Simulation summary

Cs₃La₂ScSe₆ (C2/m) was studied in r2SCAN+rVV10 shifted to the HSE06 gap, where its RI (λ = 589 nm, ⊥ ab plane) equals 2.37, its nb(589 nm) equals 2.50 and its RI at 589 nm (along a) equals 2.50.
FrH2Cl3 (C2/c) was studied in r2SCAN+rVV10 shifted to the HSE06 gap, where its refractive index at 589 nm for light polarized nearly perpendicular to the ab plane equals 1.61, its nb(589 nm) equals 1.72 and its index of refraction at 589 nm along a principal axis tilted 5° from a equals 1.76.
Within r2SCAN+rVV10 shifted to the HSE06 gap, Cs₂P₂S₆ (Immm) is found to have a RI at 589 nm (along a) of 2.18, a nb(589 nm) of 1.96 and a n (E ∥ c, λ = 589 nm) of 2.17.
CsTl₅Br₆ (C2/m) was studied in r2SCAN+rVV10 shifted to the HSE06 gap, where its index of refraction at 589 nm along a principal axis tilted 29° from a equals 2.18, its nb(589 nm) equals 2.18 and its RI at 589 nm (48° from the c axis) equals 2.19.
Li₃DyBi₂S₆ (C2/m) was studied in r2SCAN shifted to the HSE06 gap, where its RI (λ = 589 nm, ⊥ ab plane) equals 2.92, its RI at 589 nm (along a) equals 3.11 and its nb(589 nm) equals 3.11.
KNd₃Te₈ (P2₁/c) was studied in r2SCAN+rVV10 shifted to the HSE06 gap, where its n (E ∥ c, λ = 589 nm) equals 2.46, its nb(589 nm) equals 2.26 and its index of refraction for 589 nm light polarized perpendicular to the bc-plane equals 2.97.
Na₂MoO₂F₄·H₂O (P2₁2₁2₁) was studied in r2SCAN+rVV10 shifted to the HSE06 gap, where its RI at 589 nm (along a) equals 1.70, its nb(589 nm) equals 1.58 and its n (E ∥ c, λ = 589 nm) equals 1.66.
Within r2SCAN+rVV10 shifted to the HSE06 gap, TlH3Cl6 (R3m) is found to have a refractive index perpendicular to the c axis at 589 nm of 1.71 and a n (E ∥ c, λ = 589 nm) of 1.83.